| compound | case | method | remark | electron collisional ionisation rate coefficient in a Maxwellian plasma with kT_e = 2 eV [m³/s] | electron collisional ionisation rate coefficient in a Maxwellian plasma with kT_e = 3 eV [m³/s] | electron collisional ionisation rate coefficient in a Maxwellian plasma with kT_e = 5 eV [m³/s] | electron collisional ionisation rate coefficient in a Maxwellian plasma with kT_e = 10 eV [m³/s] |
|---|---|---|---|---|---|---|---|
| gaseous CFI | name: fluoroiodomethylene | binary-encounter-Bethe (BEB) theory on Hartree-Fock orbitals with an ωB97M-V threshold | not checked against measurements | 3.1e-16 | 2.3e-15 | 1.3e-14 | 6e-14 |
| gaseous GeBr3 | name: tribromogermyl radical | binary-encounter-Bethe (BEB) theory on Hartree-Fock orbitals with an ωB97M-V threshold | not checked against measurements | 4.1e-16 | 3.5e-15 | 2.3e-14 | 1.1e-13 |
| gaseous WO2(OH)2 | name: dihydroxodioxotungsten | binary-encounter-Bethe (BEB) theory on Hartree-Fock orbitals with an ωB97M-V threshold | not checked against measurements; Hartree-Fock's electronic state may differ from DFT's | 6.4e-17 | 7.7e-16 | 7e-15 | 4.8e-14 |
| gaseous Ni(CO)(N2) | name: carbonyl(dinitrogen)nickel | binary-encounter-Bethe (BEB) theory on Hartree-Fock orbitals with an ωB97M-V threshold | not checked against measurements; its ionization threshold is unsure; Hartree-Fock's electronic state may differ from DFT's | 3.1e-16 | 1.7e-15 | 9.4e-15 | 4.8e-14 |
| gaseous Rh(acac)(C2H4) | name: (acetylacetonato)(ethylene)rhodium | binary-encounter-Bethe (BEB) theory on Hartree-Fock orbitals with an ωB97M-V threshold | not checked against measurements; Hartree-Fock's electronic state may differ from DFT's | 1.1e-15 | 6.4e-15 | 3.5e-14 | 1.7e-13 |
| gaseous PdF4 | name: palladium tetrafluoride | binary-encounter-Bethe (BEB) theory on Hartree-Fock orbitals with an ωB97M-V threshold | not checked against measurements; its ionization threshold is unsure; Hartree-Fock's electronic state may differ from DFT's | 8.1e-18 | 1.7e-16 | 2.5e-15 | 2.4e-14 |
| gaseous C2H2 | name: acetylene | binary-encounter-Bethe (BEB) theory on Hartree-Fock orbitals with an ωB97M-V threshold | not checked against measurements | 1e-16 | 9.2e-16 | 6.1e-15 | 3.1e-14 |
| gaseous SnH2(CF3) | name: dihydrido(trifluoromethyl)tin | binary-encounter-Bethe (BEB) theory on Hartree-Fock orbitals with an ωB97M-V threshold | not checked against measurements | 2.3e-16 | 1.6e-15 | 9.8e-15 | 5.1e-14 |